Simulation summary

According to WC, tetragonal Al1 Co1 Ni1 Ti1 (space group P4_222) has a N(E) within ~0.4 eV of EF of 0.835 states/eV per atom.

According to HISS, Y6In3O2 (space group I4/mmm) (+0.8% biaxial strain in the (001) plane) has a N(E) within ~0.4 eV of EF of 0.343 states/eV per atom, an elastic strain energy of 0.768 meV atom⁻¹ and a mean biaxial stress (tension positive) of 0.799 GPa.

According to r2SCAN-L, TiTa2NbS8 (space group P2/m) has a N(E) within ~0.4 eV of EF of 0.498 states/eV per atom.

According to r²SCAN, orthorhombic Fe1 Ga1 Mo1 (space group Imm2) (magnetic moments in a 120° spiral) (remark: doubtful: it relaxed to a cell whose proportions differ from the given one's by over 8%) has a N(E) within ~0.4 eV of EF of 0.605 states/eV per atom, a maximum local spin moment of 2.176 Bohr magnetons and an energy relative to the FM-initialized state of -73.66 meV per Fe atom.

At the LAK level, monoclinic Sb1 Se1 Sn2 Te2 (space group Pm) shows a N(E) within ~0.4 eV of EF of 0.202 states/eV per atom.

At the HSE06 level, Ru6Al5Ga3 (space group Pm) shows a N(E) within ~0.4 eV of EF of 0.325 states/eV per atom.

At the HSE06 level, cubic Pt1 S1 Sb1 (space group P2_13) shows a N(E) within ~0.4 eV of EF of 0.338 states/eV per atom.

According to HSE06, rhombohedral Ga1 Mn1 Pt1 Ru1 (space group R3m) has a N(E) within ~0.4 eV of EF of 0.318 states/eV per atom and a maximum local spin moment of 4.169 Bohr magnetons.

According to EV93, orthorhombic Al1 Cu5 Ni6 (space group Immm) (uniaxial strain ε = +1% along [010]) has a N(E) within ~0.4 eV of EF of 1.106 states/eV per atom.

According to r²SCAN, trigonal As2 Hf3 Sb2 Zr1 (space group P3m1) has a N(E) within ~0.4 eV of EF of 0.272 states/eV per atom.

According to LDA, monoclinic P1 Sn1 Te2 Y4 (space group P2/m) (ordered, space group P2/m, 46% unlike pairs) has a N(E) within ~0.4 eV of EF of 0.334 states/eV per atom.

According to r²SCAN, orthorhombic Ag1 In4 Ni7 (space group Imm2) has a N(E) within ~0.4 eV of EF of 0.675 states/eV per atom.